Relaxed structures from a DFT study of a Ga vacancy near the interface of pseudomorphic Al0.25Ga0.75N on GaN(0001)

They can include metastable forms and reference structures, such as a clean host or a free molecule. Learned potentials proposed many of the starting structures, and made any amorphous part.

A periodic cell (Al20Ga139N160, charge -2, net moment 1 μB), relaxed in r2SCAN:
319
Lattice="12.7344 0 0 0 11.0283 0 0 0 25.7721" pbc="T T T"
N 3.181 1.837 0.666
N 6.365 1.84 0.707
N 9.549 1.838 0.661
N 12.733 1.839 0.71
N 1.588 4.594 0.711
N 4.775 4.593 0.708
N 7.955 4.593 0.704
N 11.142 4.593 0.706
N 3.181 7.354 0.711
N 6.365 7.351 0.662
N 9.548 7.353 0.705
N 12.732 7.352 0.664
N 1.591 10.108 0.711
N 4.771 10.107 0.711
N 7.959 10.107 0.709
N 11.139 10.107 0.709
Ga 1.594 0.921 1.336
Ga 4.769 0.922 1.334
Ga 7.962 0.922 1.331
Ga 11.135 0.921 1.333
Ga 3.182 3.67 1.334
Ga 6.366 3.676 1.343
Ga 9.548 3.67 1.33
Ga 12.731 3.676 1.345
Ga 1.584 6.436 1.335
Ga 4.779 6.435 1.332
Ga 7.952 6.434 1.33
Ga 11.145 6.435 1.331
Ga 3.181 9.19 1.347
Ga 6.365 9.183 1.333
Ga 9.549 9.188 1.343
Ga 12.732 9.184 1.335
N 1.593 0.92 3.29
N 4.772 0.92 3.289
N 7.96 0.92 3.286
N 11.14 0.92 3.288
N -0.001 3.676 3.295
N 3.182 3.674 3.289
N 6.366 3.676 3.294
N 9.55 3.674 3.285
N 1.589 6.434 3.289
N 4.776 6.434 3.288
N 7.956 6.434 3.285
N 11.144 6.434 3.286
N -0.001 9.188 3.289
N 3.182 9.191 3.298
N 6.365 9.188 3.287
N 9.55 9.19 3.293
Ga -0.001 1.837 3.932
Ga 3.183 1.838 3.936
Ga 6.367 1.837 3.931
Ga 9.55 1.838 3.933
Ga 1.592 4.595 3.932
Ga 4.774 4.595 3.931
Ga 7.959 4.595 3.928
Ga 11.141 4.595 3.929
Ga -0.001 7.352 3.934
Ga 3.182 7.351 3.932
Ga 6.367 7.352 3.933
Ga 9.55 7.351 3.929
Ga 1.59 10.11 3.934
Ga 4.775 10.11 3.932
Ga 7.957 10.109 3.929
Ga 11.142 10.11 3.931
N 0.001 1.838 5.881
N 3.183 1.839 5.886
N 6.367 1.838 5.88
N 9.551 1.837 5.88
N 1.593 4.596 5.882
N 4.776 4.595 5.881
N 7.96 4.596 5.877
N 11.144 4.595 5.878
N 0.001 7.354 5.882
N 3.183 7.354 5.882
N 6.367 7.353 5.88
N 9.551 7.353 5.877
N 1.592 10.111 5.885
N 4.775 10.11 5.882
N 7.959 10.109 5.877
N 11.144 10.11 5.88
Ga 1.591 0.92 6.533
Ga 4.776 0.92 6.53
Ga 7.959 0.917 6.527
Ga 11.143 0.919 6.529
Ga 0 3.676 6.529
Ga 3.184 3.678 6.53
Ga 6.37 3.677 6.529
Ga 9.551 3.677 6.527
Ga 1.592 6.434 6.53
Ga 4.775 6.434 6.526
Ga 7.96 6.433 6.527
Ga 11.142 6.433 6.526
Ga -0.001 9.191 6.531
Ga 3.184 9.191 6.532
Ga 6.368 9.191 6.528
Ga 9.55 9.191 6.528
N 1.593 0.922 8.481
N 4.776 0.92 8.476
N 7.959 0.916 8.469
N 11.146 0.919 8.472
N 0.003 3.676 8.475
N 3.185 3.678 8.476
N 6.371 3.678 8.475
N 9.553 3.676 8.467
N 1.593 6.434 8.477
N 4.773 6.435 8.468
N 7.96 6.435 8.466
N 11.145 6.435 8.465
N 0.001 9.192 8.477
N 3.184 9.193 8.481
N 6.368 9.193 8.472
N 9.551 9.193 8.473
Ga 3.186 1.841 9.128
Ga 6.373 1.837 9.123
Ga 9.551 1.839 9.124
Ga 12.732 1.84 9.132
Ga 1.593 4.596 9.13
Ga 4.778 4.599 9.122
Ga 7.969 4.601 9.132
Ga 11.141 4.598 9.126
Ga 3.186 7.351 9.127
Ga 6.37 7.352 9.123
Ga 9.552 7.351 9.127
Ga 12.732 7.351 9.125
Ga 1.59 10.112 9.129
Ga 4.781 10.111 9.13
Ga 7.96 10.108 9.131
Ga 11.142 10.111 9.131
N 9.549 1.828 11.049
N 6.359 7.354 11.049
N -0.001 1.839 11.078
N 3.188 1.844 11.074
N 6.375 1.835 11.065
N 1.599 4.598 11.075
N 4.778 4.603 11.064
N 7.974 4.602 11.065
N 11.148 4.604 11.055
N 9.561 7.349 11.054
N 0.004 7.355 11.067
N 3.183 7.354 11.075
N 1.591 10.117 11.077
N 4.78 10.117 11.076
N 7.957 10.103 11.076
N 11.147 10.11 11.073
Ga 1.593 0.929 11.726
Ga 4.785 0.928 11.728
Ga 7.97 0.919 11.722
Ga 11.131 0.925 11.734
Ga 3.194 3.685 11.727
Ga 6.401 3.694 11.69
Ga 12.723 3.685 11.723
Ga 1.59 6.436 11.723
Ga 4.787 6.44 11.72
Ga 11.137 6.43 11.724
Ga 3.187 9.196 11.711
Ga 6.371 9.176 11.733
Ga 9.552 9.174 11.723
Ga 12.732 9.189 11.723
Ga 9.554 3.675 11.777
Ga 7.961 6.434 11.779
N 9.703 3.529 13.619
N 6.178 3.567 13.583
N 7.906 6.628 13.62
N 1.63 0.944 13.681
N 4.743 0.945 13.682
N 8 0.921 13.676
N 11.138 0.898 13.684
N 0.031 3.687 13.658
N 3.191 3.656 13.683
N 1.565 6.457 13.678
N 4.797 6.47 13.675
N 11.179 6.451 13.672
N 0.014 9.144 13.678
N 3.178 9.199 13.654
N 6.336 9.19 13.684
N 9.574 9.199 13.659
Ga 6.404 1.819 14.32
Al 3.191 1.853 14.283
Al 9.567 1.851 14.272
Ga 12.725 1.851 14.284
Ga 1.593 4.601 14.297
Ga 4.783 4.638 14.322
Ga 11.088 4.578 14.278
Ga 9.507 7.309 14.278
Al 12.725 7.342 14.28
Ga 3.183 7.362 14.295
Al 6.39 7.357 14.273
Ga 1.588 10.115 14.293
Ga 4.768 10.122 14.299
Ga 7.967 10.09 14.285
Ga 11.15 10.095 14.298
N 3.181 1.842 16.18
N 9.555 1.82 16.177
N 11.176 4.576 16.248
N -0.001 7.349 16.178
N 6.353 7.364 16.178
N 9.551 7.388 16.249
N 0 1.874 16.251
N 6.363 1.863 16.265
N 1.559 4.579 16.257
N 4.795 4.582 16.266
N 3.179 7.39 16.256
N 1.62 10.093 16.254
N 4.734 10.095 16.26
N 7.988 10.088 16.253
N 11.115 10.084 16.26
N 7.904 4.563 16.453
Ga 1.593 0.926 16.846
Ga 7.972 0.923 16.849
Ga 11.131 0.922 16.845
Ga 9.508 3.686 16.791
Al 12.721 3.68 16.838
Ga 1.581 6.437 16.849
Ga 7.947 6.39 16.793
Ga 11.131 6.426 16.836
Al 3.179 9.191 16.849
Ga 6.367 9.179 16.846
Al 9.547 9.177 16.838
Ga 12.73 9.177 16.849
Ga 4.768 0.923 16.855
Ga 3.181 3.674 16.855
Al 6.383 3.685 16.852
Ga 4.79 6.442 16.854
N -0.001 3.674 18.741
N 3.176 9.187 18.746
N 9.549 9.192 18.742
N 1.621 0.936 18.813
N 4.73 0.931 18.819
N 7.987 0.935 18.818
N 11.111 0.931 18.814
N 3.17 3.636 18.818
N 9.569 3.621 18.819
N 6.323 3.651 18.773
N 1.554 6.451 18.815
N 4.801 6.452 18.82
N 7.919 6.477 18.82
N 11.173 6.451 18.811
N -0.001 9.148 18.815
N 6.359 9.157 18.815
Ga 7.949 4.59 19.32
Al 3.178 1.837 19.409
Ga 6.359 1.837 19.414
Al 9.551 1.84 19.403
Ga 12.728 1.845 19.403
Ga 1.577 4.589 19.407
Ga 4.77 4.588 19.416
Ga 11.136 4.585 19.396
Al 12.726 7.347 19.405
Ga 3.179 7.355 19.409
Al 6.369 7.352 19.405
Ga 9.539 7.353 19.396
Ga 1.592 10.104 19.407
Ga 4.764 10.103 19.408
Ga 7.962 10.104 19.403
Ga 11.133 10.103 19.403
N 3.179 1.837 21.305
N 9.547 1.83 21.304
N 7.92 4.573 21.343
N 6.357 7.353 21.305
N 12.732 7.351 21.302
N 6.362 1.867 21.382
N 12.731 1.875 21.372
N 1.553 4.575 21.375
N 4.797 4.577 21.383
N 11.175 4.576 21.372
N 3.177 7.39 21.375
N 9.55 7.39 21.372
N 1.621 10.09 21.374
N 4.736 10.088 21.375
N 7.988 10.085 21.373
N 11.107 10.087 21.372
Ga 9.538 3.672 21.944
Ga 7.949 6.425 21.944
Ga 1.593 0.922 21.968
Ga 4.765 0.92 21.97
Ga 7.963 0.918 21.966
Ga 11.132 0.92 21.965
Ga 3.178 3.668 21.97
Al 6.369 3.677 21.953
Al 12.727 3.676 21.968
Ga 1.58 6.435 21.967
Ga 4.777 6.437 21.968
Ga 11.143 6.434 21.962
Al 3.179 9.189 21.971
Ga 6.364 9.18 21.966
Al 9.547 9.185 21.966
Ga 12.729 9.181 21.966
N 1.623 0.938 23.931
N 4.735 0.937 23.933
N 7.991 0.937 23.931
N 11.106 0.937 23.929
N 3.179 3.633 23.933
N 9.547 3.634 23.919
N 6.364 3.675 23.858
N 12.731 3.674 23.867
N 1.553 6.452 23.931
N 4.806 6.453 23.932
N 7.92 6.451 23.919
N 11.175 6.452 23.928
N 6.363 9.149 23.93
N 12.731 9.148 23.93
N 3.179 9.189 23.868
N 9.548 9.19 23.866
Al 3.18 1.836 24.538
Ga 6.365 1.843 24.521
Al 9.548 1.839 24.53
Ga 12.731 1.841 24.526
Ga 1.584 4.591 24.527
Ga 4.778 4.591 24.522
Ga 7.953 4.592 24.516
Ga 11.14 4.591 24.52
Al 6.366 7.35 24.531
Ga 3.18 7.355 24.528
Ga 9.546 7.353 24.519
Al 12.73 7.35 24.535
Ga 1.591 10.106 24.527
Ga 4.769 10.105 24.528
Ga 7.96 10.106 24.525
Ga 11.135 10.106 24.525

A periodic cell (Al20Ga139N160, charge -1), relaxed in r2SCAN:
319
Lattice="12.7344 0 0 0 11.0283 0 0 0 25.7721" pbc="T T T"
N 3.181 1.837 0.669
N 6.366 1.839 0.709
N 9.551 1.838 0.663
N 12.732 1.839 0.712
N 1.588 4.593 0.714
N 4.776 4.593 0.711
N 7.957 4.593 0.707
N 11.143 4.594 0.709
N 3.181 7.353 0.714
N 6.367 7.351 0.664
N 9.55 7.353 0.709
N 12.732 7.352 0.668
N 1.591 10.108 0.713
N 4.772 10.107 0.713
N 7.961 10.107 0.711
N 11.14 10.108 0.712
Ga 1.594 0.921 1.337
Ga 4.77 0.921 1.334
Ga 7.964 0.922 1.333
Ga 11.135 0.921 1.336
Ga 3.182 3.67 1.336
Ga 6.367 3.675 1.344
Ga 9.55 3.67 1.333
Ga 12.731 3.675 1.348
Ga 1.584 6.435 1.336
Ga 4.78 6.435 1.334
Ga 7.954 6.434 1.331
Ga 11.145 6.434 1.336
Ga 3.181 9.19 1.347
Ga 6.367 9.183 1.333
Ga 9.55 9.188 1.347
Ga 12.732 9.183 1.337
N 1.59 0.917 3.291
N 4.772 0.917 3.288
N 7.962 0.918 3.287
N 11.139 0.917 3.291
N 3.182 3.671 3.29
N 6.367 3.674 3.294
N 9.551 3.671 3.288
N 12.732 3.673 3.298
N 1.587 6.431 3.29
N 4.776 6.432 3.289
N 7.958 6.431 3.285
N 11.143 6.43 3.292
N 3.181 9.188 3.296
N 6.367 9.185 3.286
N 9.551 9.186 3.297
N 12.732 9.184 3.292
Ga 3.182 1.833 3.929
Ga 6.368 1.833 3.924
Ga 9.55 1.837 3.934
Ga 12.732 1.835 3.931
Ga 1.589 4.593 3.928
Ga 4.775 4.592 3.926
Ga 7.961 4.593 3.926
Ga 11.14 4.592 3.933
Ga 3.18 7.349 3.925
Ga 6.37 7.349 3.927
Ga 9.55 7.348 3.931
Ga 12.733 7.349 3.936
Ga 1.588 10.106 3.93
Ga 4.776 10.105 3.925
Ga 7.959 10.107 3.926
Ga 11.142 10.107 3.932
N 3.182 1.83 5.879
N 6.368 1.83 5.874
N 9.551 1.836 5.884
N 12.732 1.835 5.883
N 1.589 4.591 5.881
N 4.775 4.591 5.878
N 7.962 4.59 5.875
N 11.142 4.59 5.886
N 0 7.347 5.887
N 3.177 7.348 5.876
N 6.373 7.348 5.875
N 9.55 7.346 5.882
N 1.588 10.104 5.882
N 4.775 10.1 5.876
N 7.961 10.104 5.876
N 11.142 10.104 5.883
Ga 1.587 0.913 6.521
Ga 4.777 0.909 6.511
Ga 7.96 0.912 6.52
Ga 11.141 0.914 6.526
Ga -0.001 3.672 6.53
Ga 3.18 3.669 6.511
Ga 6.373 3.669 6.513
Ga 9.547 3.673 6.532
Ga 1.591 6.426 6.527
Ga 4.776 6.437 6.503
Ga 7.96 6.423 6.528
Ga 11.14 6.428 6.526
Ga 3.181 9.186 6.519
Ga 6.371 9.185 6.519
Ga 9.549 9.184 6.526
Ga 12.732 9.185 6.527
N 4.774 6.447 8.443
N 1.586 0.911 8.47
N 4.777 0.901 8.457
N 7.96 0.909 8.465
N 11.143 0.913 8.473
N 0.004 3.671 8.485
N 3.182 3.663 8.46
N 6.371 3.664 8.46
N 9.546 3.674 8.481
N 1.592 6.42 8.483
N 7.96 6.417 8.476
N 11.143 6.429 8.471
N -0.001 9.183 8.478
N 3.179 9.184 8.472
N 6.373 9.184 8.464
N 9.55 9.183 8.476
Ga 3.189 1.818 9.092
Ga 6.367 1.822 9.101
Ga 9.548 1.832 9.12
Ga 12.73 1.83 9.122
Ga 1.602 4.581 9.124
Ga 4.779 4.609 9.051
Ga 7.953 4.584 9.149
Ga 11.138 4.593 9.124
Ga 3.185 7.347 9.11
Ga 6.373 7.347 9.112
Ga 9.548 7.341 9.127
Ga 12.73 7.344 9.119
Ga 1.589 10.105 9.118
Ga 4.781 10.093 9.109
Ga 7.96 10.104 9.123
Ga 11.139 10.104 9.124
N 3.198 1.81 11.036
N 6.354 1.813 11.047
N 9.546 1.824 11.05
N 4.772 4.644 10.972
N 6.367 7.349 11.043
N 12.733 1.833 11.076
N 1.631 4.571 11.104
N 7.924 4.567 11.109
N 11.147 4.598 11.06
N 0.008 7.345 11.071
N 3.179 7.348 11.067
N 9.553 7.337 11.062
N 1.59 10.113 11.072
N 4.779 10.079 11.054
N 7.957 10.105 11.073
N 11.144 10.104 11.072
Ga 3.269 3.654 11.636
Ga 6.295 3.667 11.647
Ga 1.599 0.927 11.705
Ga 4.781 0.874 11.709
Ga 7.959 0.924 11.707
Ga 11.127 0.919 11.728
Ga 12.728 3.675 11.697
Ga 1.597 6.427 11.697
Ga 4.79 6.448 11.687
Ga 11.135 6.428 11.719
Ga 3.182 9.186 11.698
Ga 6.378 9.168 11.72
Ga 9.547 9.172 11.717
Ga 12.732 9.189 11.71
Ga 9.541 3.666 11.773
Ga 7.953 6.416 11.789
N 3.865 3.416 13.507
N 5.559 3.405 13.47
N 9.705 3.541 13.616
N 0.058 3.672 13.643
N 7.913 6.597 13.635
N 3.159 9.179 13.646
N 4.746 0.776 13.663
N 11.136 0.912 13.683
N 1.656 0.972 13.669
N 7.961 0.977 13.668
N 1.566 6.477 13.671
N 4.81 6.542 13.659
N 11.185 6.463 13.674
N 0.015 9.169 13.671
N 6.368 9.18 13.673
N 9.566 9.217 13.656
Al 3.283 1.747 14.271
Ga 0.001 1.837 14.291
Ga 6.296 1.769 14.298
Al 9.556 1.869 14.273
Ga 11.046 4.602 14.287
Ga 9.499 7.324 14.279
Ga 3.181 7.382 14.31
Al 6.431 7.388 14.275
Al 12.705 7.389 14.281
Ga 4.775 10.03 14.309
Ga 1.596 10.128 14.287
Ga 7.964 10.122 14.28
Ga 11.143 10.111 14.295
Ga 1.365 4.751 14.393
Ga 4.893 4.843 14.457
N 3.194 1.849 16.158
N 9.556 1.831 16.174
N 0.004 1.88 16.249
N 6.349 1.879 16.242
N 11.184 4.586 16.245
N 0.008 7.358 16.175
N 6.359 7.374 16.182
N 9.554 7.397 16.249
N 1.625 10.104 16.248
N 7.989 10.104 16.245
N 1.567 4.588 16.265
N 4.809 4.624 16.326
N 3.182 7.398 16.265
N 4.739 10.084 16.269
N 11.118 10.092 16.256
N 7.904 4.569 16.422
Ga 1.599 0.935 16.848
Ga 7.968 0.939 16.841
Ga 11.127 0.928 16.848
Ga 9.502 3.695 16.798
Ga 7.953 6.391 16.801
Ga 11.132 6.439 16.844
Al 9.548 9.188 16.839
Ga 4.775 0.917 16.863
Ga 3.2 3.667 16.855
Al 6.402 3.688 16.874
Al 12.707 3.671 16.861
Ga 1.588 6.471 16.884
Ga 4.8 6.491 16.911
Al 3.18 9.203 16.863
Ga 6.38 9.188 16.86
Ga 12.731 9.193 16.854
N 0.003 3.681 18.745
N 9.551 9.2 18.739
N 1.625 0.944 18.808
N 4.733 0.936 18.817
N 7.987 0.946 18.808
N 11.114 0.939 18.811
N 3.174 3.642 18.808
N 9.571 3.631 18.816
N 6.33 3.657 18.781
N 1.558 6.457 18.826
N 7.922 6.481 18.821
N 11.177 6.458 18.81
N 0.002 9.155 18.813
N 3.176 9.193 18.753
N 6.365 9.164 18.822
N 4.805 6.468 18.851
Ga 7.955 4.598 19.343
Al 3.181 1.842 19.416
Ga 6.363 1.842 19.425
Al 9.552 1.849 19.404
Ga 12.73 1.848 19.411
Ga 1.581 4.593 19.42
Ga 4.776 4.594 19.427
Ga 11.136 4.594 19.407
Ga 3.18 7.369 19.436
Al 6.381 7.363 19.425
Ga 9.541 7.362 19.402
Al 12.725 7.356 19.417
Ga 1.593 10.114 19.417
Ga 4.768 10.107 19.419
Ga 7.967 10.116 19.409
Ga 11.133 10.11 19.408
N 3.181 1.843 21.305
N 9.549 1.835 21.302
N 7.923 4.578 21.35
N 0 7.356 21.306
N 6.363 7.359 21.317
N -0.001 1.88 21.372
N 6.364 1.871 21.384
N 1.557 4.579 21.377
N 4.799 4.582 21.385
N 11.177 4.581 21.373
N 3.177 7.396 21.388
N 9.553 7.395 21.373
N 1.622 10.096 21.376
N 4.738 10.093 21.379
N 7.992 10.093 21.373
N 11.11 10.092 21.372
Ga 1.595 0.928 21.976
Ga 4.766 0.925 21.978
Ga 7.966 0.924 21.974
Ga 11.132 0.925 21.97
Ga 3.18 3.672 21.981
Al 6.371 3.681 21.962
Ga 9.542 3.675 21.953
Al 12.729 3.68 21.974
Ga 1.58 6.439 21.98
Ga 4.781 6.442 21.979
Ga 7.955 6.431 21.957
Ga 11.145 6.439 21.97
Al 3.18 9.196 21.982
Ga 6.368 9.188 21.976
Al 9.55 9.191 21.972
Ga 12.731 9.187 21.974
N 1.624 0.941 23.933
N 4.737 0.94 23.936
N 7.993 0.94 23.933
N 11.107 0.94 23.93
N 3.18 3.636 23.937
N 9.549 3.637 23.922
N 6.366 3.678 23.862
N 12.733 3.676 23.869
N 1.554 6.454 23.936
N 4.807 6.455 23.936
N 7.924 6.454 23.925
N 11.177 6.455 23.931
N 3.18 9.193 23.873
N 6.366 9.153 23.934
N 9.55 9.192 23.867
N 12.733 9.151 23.932
Al 3.181 1.839 24.544
Ga 6.367 1.845 24.527
Al 9.55 1.841 24.535
Ga 12.731 1.843 24.531
Ga 1.585 4.593 24.534
Ga 4.78 4.593 24.529
Ga 7.955 4.594 24.523
Ga 11.142 4.594 24.526
Ga 3.182 7.357 24.534
Al 6.369 7.352 24.537
Ga 9.548 7.356 24.526
Al 12.731 7.353 24.542
Ga 1.592 10.109 24.533
Ga 4.771 10.108 24.533
Ga 7.963 10.109 24.531
Ga 11.136 10.108 24.53

A periodic cell (Al20Ga139N160, charge -1), relaxed in r2SCAN:
319
Lattice="12.7344 0 0 0 11.0283 0 0 0 25.7721" pbc="T T T"
N 0.001 1.839 0.71
N 3.184 1.837 0.665
N 6.367 1.839 0.707
N 9.551 1.837 0.662
N 1.591 4.593 0.71
N 4.778 4.593 0.707
N 7.958 4.593 0.706
N 11.144 4.593 0.707
N 0 7.351 0.664
N 3.184 7.353 0.71
N 6.368 7.351 0.662
N 9.551 7.353 0.707
N 1.594 10.107 0.71
N 4.774 10.107 0.709
N 7.961 10.107 0.708
N 11.141 10.107 0.709
Ga 1.597 0.921 1.335
Ga 4.771 0.921 1.334
Ga 7.964 0.921 1.332
Ga 11.137 0.921 1.334
Ga 0 3.675 1.345
Ga 3.184 3.669 1.334
Ga 6.368 3.675 1.344
Ga 9.551 3.669 1.332
Ga 1.587 6.435 1.334
Ga 4.781 6.435 1.333
Ga 7.954 6.435 1.332
Ga 11.147 6.435 1.333
Ga 0 9.184 1.335
Ga 3.184 9.19 1.346
Ga 6.367 9.183 1.333
Ga 9.551 9.189 1.345
N 1.594 0.92 3.29
N 4.774 0.92 3.289
N 7.961 0.92 3.288
N 11.141 0.92 3.289
N 0 3.676 3.296
N 3.184 3.674 3.289
N 6.367 3.676 3.295
N 9.551 3.674 3.287
N 1.59 6.434 3.289
N 4.777 6.434 3.288
N 7.957 6.434 3.287
N 11.145 6.434 3.288
N 0 9.188 3.29
N 3.184 9.191 3.297
N 6.367 9.188 3.288
N 9.551 9.19 3.295
Ga 0 1.837 3.93
Ga 3.184 1.838 3.934
Ga 6.368 1.837 3.929
Ga 9.551 1.838 3.932
Ga 1.593 4.595 3.93
Ga 4.775 4.595 3.928
Ga 7.96 4.595 3.927
Ga 11.142 4.595 3.928
Ga 0 7.352 3.933
Ga 3.184 7.351 3.929
Ga 6.368 7.352 3.931
Ga 9.551 7.351 3.928
Ga 1.591 10.11 3.931
Ga 4.777 10.11 3.929
Ga 7.959 10.11 3.928
Ga 11.144 10.11 3.93
N 0.001 1.838 5.883
N 3.184 1.839 5.884
N 6.368 1.838 5.881
N 9.552 1.838 5.883
N 1.593 4.596 5.882
N 4.776 4.595 5.88
N 7.96 4.596 5.878
N 11.143 4.595 5.88
N 0.001 7.354 5.883
N 3.183 7.354 5.881
N 6.368 7.353 5.881
N 9.551 7.353 5.88
N 1.592 10.111 5.884
N 4.776 10.111 5.882
N 7.959 10.11 5.879
N 11.143 10.11 5.882
Ga 1.592 0.92 6.527
Ga 4.776 0.92 6.525
Ga 7.959 0.918 6.524
Ga 11.143 0.919 6.526
Ga 0 3.677 6.525
Ga 3.184 3.677 6.525
Ga 6.369 3.677 6.524
Ga 9.551 3.677 6.524
Ga 1.592 6.434 6.525
Ga 4.775 6.434 6.521
Ga 7.96 6.433 6.523
Ga 11.143 6.433 6.522
Ga 0 9.191 6.526
Ga 3.184 9.191 6.526
Ga 6.368 9.192 6.524
Ga 9.55 9.191 6.524
N 1.592 0.922 8.478
N 4.775 0.921 8.475
N 7.959 0.918 8.471
N 11.144 0.92 8.475
N 0.001 3.677 8.476
N 3.184 3.678 8.474
N 6.369 3.678 8.474
N 9.551 3.677 8.471
N 1.592 6.435 8.475
N 4.773 6.436 8.467
N 7.959 6.433 8.47
N 11.144 6.434 8.468
N 0 9.192 8.476
N 3.184 9.193 8.478
N 6.367 9.194 8.472
N 9.55 9.192 8.474
Ga 3.186 1.841 9.12
Ga 6.37 1.839 9.119
Ga 9.549 1.84 9.118
Ga 12.733 1.839 9.123
Ga 1.593 4.597 9.121
Ga 4.776 4.6 9.116
Ga 7.963 4.597 9.124
Ga 11.14 4.598 9.119
Ga -0.001 7.353 9.117
Ga 3.185 7.352 9.119
Ga 6.366 7.353 9.113
Ga 9.552 7.351 9.116
Ga 1.591 10.112 9.121
Ga 4.778 10.113 9.122
Ga 7.958 10.11 9.123
Ga 11.142 10.111 9.121
N 6.359 7.354 11.049
N 3.186 1.843 11.069
N 6.372 1.836 11.063
N 9.547 1.836 11.057
N 12.732 1.838 11.075
N 1.595 4.599 11.071
N 4.772 4.605 11.058
N 7.965 4.6 11.071
N 11.142 4.601 11.061
N 9.557 7.349 11.056
N 0.002 7.355 11.065
N 3.181 7.355 11.07
N 1.589 10.116 11.073
N 4.777 10.116 11.071
N 7.956 10.107 11.074
N 11.144 10.111 11.072
Ga 1.594 0.927 11.717
Ga 4.782 0.928 11.721
Ga 7.962 0.921 11.717
Ga 11.131 0.924 11.72
Ga 3.192 3.683 11.718
Ga 6.377 3.687 11.723
Ga 9.543 3.681 11.749
Ga 12.728 3.683 11.707
Ga 1.59 6.436 11.714
Ga 4.78 6.437 11.711
Ga 7.955 6.433 11.739
Ga 11.141 6.433 11.713
Ga 3.185 9.195 11.703
Ga 6.366 9.181 11.72
Ga 9.549 9.181 11.709
Ga 12.733 9.191 11.714
N 9.736 3.532 13.624
N 6.208 3.599 13.596
N 7.918 6.652 13.604
N 3.176 9.193 13.649
N 1.624 0.94 13.675
N 4.735 0.931 13.676
N 7.99 0.927 13.674
N 11.121 0.913 13.676
N 0.023 3.681 13.651
N 3.171 3.65 13.674
N 1.561 6.456 13.673
N 4.794 6.462 13.669
N 11.182 6.454 13.67
N 0.008 9.15 13.673
N 6.343 9.175 13.676
N 9.563 9.198 13.651
Al 3.188 1.848 14.276
Al 9.549 1.828 14.287
Ga 12.728 1.842 14.285
Ga 6.385 1.855 14.295
Ga 1.594 4.605 14.295
Ga 4.794 4.614 14.298
Ga 11.127 4.599 14.295
Ga 9.537 7.324 14.287
Al -0.001 7.35 14.277
Ga 3.182 7.357 14.289
Al 6.363 7.354 14.275
Ga 1.591 10.113 14.289
Ga 4.766 10.117 14.293
Ga 7.955 10.098 14.284
Ga 11.149 10.095 14.295
N 3.183 1.839 16.172
N 9.556 1.82 16.18
N 0.001 1.872 16.246
N 0.002 7.35 16.173
N 3.182 7.388 16.249
N 6.36 7.355 16.173
N 9.558 7.387 16.246
N 1.623 10.091 16.248
N 7.99 10.086 16.246
N 6.365 1.861 16.251
N 1.562 4.579 16.252
N 4.799 4.579 16.253
N 11.186 4.577 16.251
N 4.739 10.089 16.252
N 11.117 10.085 16.252
N 7.934 4.562 16.44
Ga 1.598 0.923 16.846
Ga 4.77 0.92 16.847
Ga 7.965 0.92 16.848
Ga 11.138 0.918 16.849
Al 0.001 3.676 16.844
Ga 3.185 3.671 16.848
Al 6.372 3.673 16.829
Ga 9.544 3.669 16.819
Ga 1.586 6.436 16.85
Ga 4.785 6.435 16.849
Ga 7.955 6.413 16.806
Ga 11.145 6.431 16.847
Ga 0.001 9.178 16.85
Al 3.183 9.188 16.846
Ga 6.367 9.178 16.845
Al 9.55 9.183 16.84
N 0.004 3.672 18.74
N 6.346 3.661 18.748
N 3.181 9.187 18.74
N 9.552 9.189 18.737
N 1.625 0.935 18.808
N 4.738 0.932 18.809
N 7.992 0.933 18.811
N 11.114 0.93 18.811
N 3.179 3.635 18.81
N 9.569 3.625 18.817
N 1.559 6.45 18.811
N 11.178 6.45 18.81
N 4.806 6.451 18.811
N 7.926 6.464 18.808
N 0.002 9.148 18.81
N 6.364 9.153 18.808
Ga 0 1.842 19.407
Al 3.183 1.836 19.407
Ga 6.365 1.838 19.407
Al 9.554 1.834 19.405
Ga 1.586 4.589 19.408
Ga 4.778 4.589 19.408
Ga 7.955 4.587 19.361
Ga 11.148 4.587 19.405
Al -0.001 7.348 19.408
Ga 3.184 7.356 19.409
Al 6.369 7.351 19.403
Ga 9.547 7.354 19.401
Ga 1.597 10.104 19.408
Ga 4.769 10.103 19.407
Ga 7.965 10.102 19.405
Ga 11.137 10.101 19.407
N 3.183 1.836 21.3
N 9.552 1.831 21.3
N 0.001 7.35 21.3
N 6.365 7.351 21.298
N 0.001 1.874 21.37
N 6.367 1.87 21.371
N 1.559 4.574 21.371
N 4.805 4.575 21.372
N 7.926 4.572 21.35
N 11.178 4.575 21.371
N 3.183 7.389 21.371
N 9.553 7.388 21.368
N 1.625 10.089 21.37
N 4.741 10.087 21.369
N 7.992 10.086 21.368
N 11.11 10.087 21.37
Ga 1.598 0.921 21.969
Ga 4.769 0.92 21.969
Ga 7.966 0.919 21.967
Ga 11.136 0.92 21.968
Al -0.001 3.674 21.97
Ga 3.183 3.667 21.969
Al 6.371 3.675 21.96
Ga 9.546 3.668 21.956
Ga 1.585 6.434 21.969
Ga 4.782 6.435 21.967
Ga 7.953 6.428 21.956
Ga 11.148 6.434 21.966
Ga 0 9.18 21.969
Al 3.183 9.188 21.971
Ga 6.367 9.18 21.967
Al 9.55 9.186 21.968
N 1.627 0.937 23.928
N 4.74 0.937 23.928
N 7.994 0.937 23.927
N 11.108 0.937 23.928
N 3.183 3.634 23.929
N 9.55 3.634 23.922
N 0.001 3.674 23.865
N 6.368 3.675 23.859
N 1.557 6.452 23.929
N 4.81 6.452 23.927
N 7.924 6.451 23.921
N 11.178 6.452 23.927
N 0 9.148 23.928
N 6.367 9.148 23.927
N 3.183 9.189 23.865
N 9.551 9.188 23.864
Ga 0 1.84 24.528
Al 3.184 1.836 24.538
Ga 6.368 1.842 24.524
Al 9.551 1.838 24.534
Ga 1.588 4.591 24.528
Ga 4.781 4.591 24.525
Ga 7.956 4.591 24.522
Ga 11.145 4.591 24.524
Al 6.369 7.35 24.534
Al 0 7.35 24.537
Ga 3.184 7.355 24.528
Ga 9.55 7.354 24.524
Ga 1.596 10.105 24.529
Ga 4.772 10.105 24.528
Ga 7.963 10.105 24.526
Ga 11.139 10.105 24.527
